DFT results

Calculations on the sublimation Ga2(C5H10N)2H4(s) → Ga2(C5H10N)2H4(g) (C5H10N has SMILES C1CC[N-]CC1) (molecular crystal, SG P21/c, 2 f.u./primitive cell) with PBE0-D4//rev-vdW-DF2 (remark: the same calculation in rev-vdW-DF2 missed its lab check on differences between like compounds) yield a static sublimation energy (no vibrations) of 101.9 kJ/mol, a sublimation enthalpy at 298 K of 97.5 kJ/mol and a D4 dispersion part of the static sublimation energy of 105.9 kJ/mol.

Calculations on solid Ga(thf)Cl3 (molecular crystal, space group P21/m, 2 formula units per primitive cell) with rev-vdW-DF2 (remark: this method missed its lab check on differences between like compounds; this functional's sublimation energies depend on the pseudopotentials) yield a static sublimation energy (no vibrations) of 94.7 kJ/mol, a sublimation enthalpy at 298 K of 89.6 kJ/mol, an energy to separate the crystal into unrelaxed molecules of 104.0 kJ/mol and an energy change of a free molecule on relaxing from its shape in the crystal of -9.2 kJ/mol.